Formula & Space group & Theory & E$_f$ [eV per atom] \\
\hline
Al$_2$GdZn$_2$ & I4/mmm, #139 & PET-OMat-S (machine-learned potential) & -0.42 \\